DFT results

rhombohedral Pb3Ge5 (No. 160) by MACE-MPA-0 (machine-learned potential) -> elastic constant C44 1.07 GPa, Poisson's ratio (Hill average) 0.422
tetragonal Ti5W4Al (No. 123) by GGA-PBEsol -> lowest optical phonon at the zone centre (negative if imaginary) 47.53 cm⁻¹